Simulation summary

Task: estimate the r²SCAN+rVV10 on rev-vdW-DF2 geometries result for an ordered monolayer of the phosphonic acid C12H27O3P (R-PO(OH)2 → RPO3H* + H*, R = dodecyl, H* on a surface anion) on bare tetragonal SrTiO3(001), TiO2-ended (2.2 molecules/nm², 2 per cell) (remark: not checked against measurements).
Answer: reaction energy per molecule relative to the uncoated surface and gas-phase molecules (negative = favorable) -4.14 eV

Q: What does ωB97M-V//r²SCAN+rVV10 give for the etch reaction ScF3(s) + 2 NMe3(g) → ScF3(NMe3)2(g) of ScF3 in its bulk form in Pm-3m (remark: only r2SCAN+rVV10 has a lab check's verdict)?
A: The energy of the overall reaction per atom removed is 0.85 eV.

Task: estimate the LAK on r²SCAN geometries result for an O atom (bonded to 3 In and 1 Zn at 1.94 to 2.55 Å) in amorphous In-Zn oxide (In:Zn = 1:1) (defect-free, quenched sample 5) (remark: such values missed their lab check; a learned potential made the glass).
Answer: nuclear quadrupole coupling constant C_Q of ¹⁷O -1.29 MHz

Task: estimate the transition-state theory on r²SCAN+rVV10 result for the reaction CH3(g) + H* → CH4(g) (abstraction by a radical) at a surface N adatom on H-covered AlN(0001) with a 2×2 N-adatom reconstruction (1.00 nm² supercell) (remark: this method missed its lab check on barriers; a higher saddle may lie on the way; an electron probably moves on adsorption; the barrier may be largely the molecule's release from another site; the surface has already gained unpaired spins).
Answer: base-10 logarithm of the rate constant (s⁻¹) at 1100 °C, with the adsorbed state as the initial state 9.5, base-10 logarithm of the rate constant (s⁻¹) at 1350 °C, with the adsorbed state as the initial state 10.1 and base-10 logarithm of the rate constant (s⁻¹) at 1600 °C, with the adsorbed state as the initial state 10.6

Task: estimate the RPBE//r²SCAN+rVV10 result for the etch step (*O)SiF3 + HBr(g) → *OH + SiBrF3(g) (HBr breaking the last Si-O back bond; once the site has reacted with 2 HF) on single-silanol-terminated (101) surface of α-cristobalite SiO2 with a hydroxyl density of 4.9 nm⁻² (cell area 1.63 nm²) (remark: r2SCAN+rVV10 missed its lab check on barriers; a higher saddle may lie on the way; the saddle covers only a later part of the step).
Answer: E_act (adsorbed reactants → TS) 1.23 eV

Q: What does PBEsol on r²SCAN+rVV10 geometries give for a wurtzite-phase Al0.67Sc0.33N(0001) layer between two platinum (111) contacts held at the same potential (8 cation planes thick, ordered alloy with zigzag chains of the rarer cation, fcc Pt strained to fit the film, abrupt single-domain model, with 1 N removed and 1 O added for each outermost cation at its top interface, at the bottom electrode) (remark: the same calculation in r2SCAN+rVV10 missed its lab check; a band edge is near the Fermi level in r2SCAN+rVV10, so carriers may spill into the film; includes any change in the interface's bonding)?
A: The ferroelectric modulation of the electron barrier height (polarisation away from minus towards the electrode) is -0.59 eV.

Q: What does one-shot HSE06 on r²SCAN+rVV10 orbitals and geometries give for a Pca2_1 ZrO2 (111) slab in vacuum (6 cation layers) (polar axis: c, cell: 1×2 (92 Å²), adsorbates per cell: 2 OH⁻ on the positive face and 2 H⁺ on the negative, doping per cell: 1 Si_Zr, dopant position: outermost cation layer of the negative face) (remark: the same calculation in r2SCAN+rVV10 missed its lab check)?
A: The segregation energy relative to the film center (negative = favorable) is -1.517 eV per Si.

Q: What does r²SCAN molecular dynamics give for the recoil ejection of SiHO2 from the surface of H-capped Si0.5Ge0.5(100)-(2×1) surface (one H per dimer atom) to which 6.5 O per nm² have been added (kick along the outward normal to the group SiHO2 as a whole with ligands that it shared with its neighbours, which has 1 Si-O, 1 O-Ge and 1 O-Si bonds to the surface and whose Si lies 1.21 Å below the highest atom, 1.22 nm² cell at 0 K, one trajectory after a recoil of 16.16 eV)?
A: The kinetic energy of the SiHO2 centre-of-mass motion normal to the surface after 7.74 fs is 12.81 eV, the kinetic energy of the SiHO2 centre-of-mass motion normal to the surface after 16.42 fs is 8.69 eV, the kinetic energy of the SiHO2 centre-of-mass motion normal to the surface after 26.92 fs is 6.02 eV, the kinetic energy of the SiHO2 centre-of-mass motion normal to the surface after 38.92 fs is 4.62 eV, the kinetic energy of the SiHO2 centre-of-mass motion normal to the surface after 52.79 fs is 3.66 eV and the kinetic energy of the SiHO2 centre-of-mass motion normal to the surface after 68.34 fs is 2.91 eV.

Q: What does r²SCAN+rVV10 give for the reaction Al-O + H2 → Al-H + H-O of one molecule with one Al-O bond in a-Al2SiO5 (encounter complex before reaction at one 1.92 Å bond selected for a low-lying TS, attacked Al centre with 5 O ligands, departing O linked to 3 Al at 124° and 127° to that bond) (remark: a learned potential made the glass)?
A: The q_Bader(attacked Al) is 2.52 e, the atoms-in-molecules (AIM) net charge of the leaving oxygen is -1.66 e, the AIM charge on the attacking hydrogen atom from the reactant molecule is 0.05 e and the transferred-H Bader charge is -0.06 e.

Task: estimate the r²SCAN ΔSCF on r²SCAN+rVV10 geometries result for a Zn atom (bonded to 2 C, and to 2 O of the surface) of intact adsorbed ZnEt2 on hydroxylated monoclinic ZrO2(-111) surface (4.5 bridging OH/nm²) (adsorbed at a surface density of 0.75 × 10¹⁴ per cm²) (remark: its lab check passed, but had no case like this; its calibration, in a metal, may not carry over; a bond of the surface opens).
Answer: binding energy Eb of the zinc 2p3/2 level with respect to the vacuum level of the surface without adsorbates (calibrated to one measured line) 1025.61 eV

Q: What does r2SCAN give for an O atom (neighbours Ga at 1.98 Å (which has 4 O), Ga at 2.08 Å (5 O), In at 2.24 Å (5 O), In at 2.29 Å (5 O); 2.19 Å from the defect) at an O vacancy (charge +2; the missing O was bonded to 2 In and 1 Ga; nearest metals In at 2.3 Å, Ga at 2.3 Å, In at 2.4 Å, Ga at 3.2 Å and In at 3.4 Å) in amorphous In-Ga-O with In:Ga = 3:1 (remark: such values missed their lab check; a learned potential made the glass; includes a lasting rearrangement of the glass)?
A: The nuclear quadrupole coupling constant C_Q of ¹⁷O is -2.48 MHz and the asymmetry parameter η of the electric field gradient tensor is 0.70.

Task: estimate the HSE06 on r²SCAN+rVV10 geometries result for planar-constrained hexagonal h-AlN with 4.17% of the cations replaced by Sr and 4.17% by Zr (zero external stress, random alloy modelled by one Al44Sr2Zr2N48 SQS) (remark: not checked against measurements).
Answer: valence-band maximum relative to that of the wurtzite phase, aligned at the anions 0.62 eV and CBM offset from the wurtzite phase with alignment at the anions -0.37 eV

Task: estimate the LAK on r²SCAN geometries result for an O atom (bonded to 3 In and 1 Zn at 2.02 to 2.25 Å) in amorphous oxide with a metal composition of In:Ga:Zn = 10:1:1 (undefected host, quenched structure no. 5) (remark: such values missed their lab check; a learned potential made the glass; the sign means little, as η is near 1).
Answer: nuclear quadrupole coupling constant C_Q of ¹⁷O 1.93 MHz

Task: estimate the r²SCAN-D4//ωB97X-D3(BJ) result for an intermediate of the gas-phase ligand exchange Ru(acac)2(CO)2 + AlCl3 → Ru(acac)Cl(CO)2 + Al(acac)Cl2 (singlet, with both the old and the new bonds; acac: acetylacetonate) (remark: not checked against measurements).
Answer: H(298 K) − ΣH(free reactants, 298 K) -143.1 kJ mol⁻¹

Task: estimate the r²SCAN on r²SCAN+rVV10 geometries result for a surface W atom (bonded to 10 W, and to N and Ta of the adsorbate; 0.2 Å above the adsorbate-free surface's top heavy atom; one of 2 alike) beside intact adsorbed Ta(NMe2)5 on bare (110)-oriented tungsten surface (adsorbed at a surface density of 0.88 × 10¹⁴ per cm²) (remark: partly dissociated, with a bond stretched by over 18%; at best metastable, as a reacted form is lower).
Answer: W Bader charge (ground state) 0.15 e, net Bader charge of the core-ionized tungsten atom, core-hole charge included -0.45 e and spread of the W 4f7/2 initial-state shifts across like atoms (highest minus lowest) 0.06 eV

Q: What does r²SCAN+rVV10//rev-vdW-DF2 give for CHC adsorbed on Ir(111) precovered with 3.9 C per nm² (1.03 nm² cell) (remark: the same calculation in rev-vdW-DF2 missed its lab check on clean surfaces; the layer rearranges into a higher form than its reference, and a lower one may exist; the search may have missed a lower arrangement of the layer)?
A: The formation energy w.r.t. CH4(g) + H2(g) is 3.34 eV and the adsorption energy penalty vs. the clean surface (positive = weaker binding) is 0.73 eV.